Crystal	System	Method	Remark	Result
interstitial oxygen close to the interface between Al2SiO5 and GaN(0001)	3.1 Å into the amorphous Al2SiO5 from interface 2, the N face, (000-1), of GaN against Al2SiO5, bonded to 1 Al + 1 O at charge +1, bonded to 1 Al + 1 Si at charge -2	r²SCAN	one site in one model; one charge is only metastable; the glass itself may hold the carrier; the same calculation in HSE06 missed its lab check	Fermi level position above the GaN VBM where the stable charge state changes between +1 and 0 -0.36 eV
amorphous In-Ga-Zn oxide (In:Ga:Zn = 1:3:2)	O atom (neighbours Ga at 1.82 Å (which has 3 O), Ga at 1.91 Å (4 O), Zn at 1.96 Å (4 O); 2.69 Å from the defect) at an O vacancy with one H 2.2 Å away (charge -1; as H on metal; the missing O was bonded to 3 Ga; the metals nearest to the vacant site are Ga at 1.6 Å, Ga at 1.6 Å, Ga at 2.5 Å, Ga at 3.2 Å and Ga at 3.3 Å)	r²SCAN	not checked against measurements; a learned potential made the glass; metals trap two of the electrons, and in HSE06 such forms are almost never as stable as charge +1; without the cell's charged background, about 0.2 eV higher per unit of positive charge; with the core hole its sign may differ	initial-state O 1s core-level binding energy shift relative to the O average in the defect-free film -0.60 eV; O 1s binding energy shift without final-state effects, relative to the same atom in the absence of the defect -0.76 eV